DFT results

Calculations on ZnLiRbSe<sub>2</sub> (I-4m2) with DFT (PBEsol) yield a long-wavelength refractive index (mean over directions) of 2.296.